Task: estimate the HSE06 on r2SCAN geometries result for an O atom (bonded to 2 In and 1 Ga at 1.91 to 2.13 Å) in amorphous InGaZnO4 of low density (5.53 g/cm³) (defect-free, quenched sample 6) (remark: such values missed their lab check; a learned potential made the glass).
Answer: C_Q(¹⁷O) 4.96 MHz